[HSE06] In1 Ni2 S1 Se2 (Cc, No. 9): calculated minimum vertical gap between the valence and conduction bands = 0.70 eV
[HSE06] Al1 Ba2 Mo1 O6 (I4/mmm, No. 139): calculated minimum vertical gap between the valence and conduction bands = 1.39 eV
[HSE06] N2 Pa1 Se1 Y1 (I4mm, No. 107): calculated minimum vertical gap between the valence and conduction bands = 2.66 eV, bandgap calculated with spin–orbit coupling (SOC) = 2.42 eV, calculated smallest direct gap including spin–orbit coupling (SOC) = 2.47 eV
[HSE06] Sc(SeO3)(OH) (P-1): calculated minimum vertical gap between the valence and conduction bands = 5.69 eV, bandgap calculated with spin–orbit coupling (SOC) = 5.69 eV
[HSE06] Ba2 Cu1 O6 Re1 (R-3m, No. 166): calculated minimum vertical gap between the valence and conduction bands = 1.64 eV, bandgap calculated with spin–orbit coupling (SOC) = 1.55 eV, calculated smallest direct gap including spin–orbit coupling (SOC) = 1.55 eV
[HSE06] I2 Na1 Tl1 (R-3m, No. 166): calculated minimum vertical gap between the valence and conduction bands = 3.46 eV, bandgap calculated with spin–orbit coupling (SOC) = 2.99 eV, calculated smallest direct gap including spin–orbit coupling (SOC) = 3.12 eV
[HSE06] Cu2 S3 Si1 Te1 Zn1 (Cm, No. 8): calculated minimum vertical gap between the valence and conduction bands = 1.90 eV, bandgap calculated with spin–orbit coupling (SOC) = 1.84 eV, calculated smallest direct gap including spin–orbit coupling (SOC) = 1.88 eV
[HSE06] Ba1 O17 V10 (C2/c, No. 15): calculated minimum vertical gap between the valence and conduction bands = 1.99 eV
[HSE06] YScO3 (Ibca): calculated minimum vertical gap between the valence and conduction bands = 5.63 eV, bandgap calculated with spin–orbit coupling (SOC) = 5.61 eV [observed: YScO3 (phase not stated): band gap 5.8 eV (film, co-sputtered on Ge)]
[HSE06] F6 Mg1 Ta1 (P-1, No. 2): calculated minimum vertical gap between the valence and conduction bands = 2.39 eV
[r²SCAN] Eu3Sb5O12 (I-43m): calculated minimum vertical gap between the valence and conduction bands = 0.20 eV, bandgap calculated with spin–orbit coupling (SOC) = 0.20 eV
[HSE06] C4H14MnN8O6 (P-1): calculated minimum vertical gap between the valence and conduction bands = 2.18 eV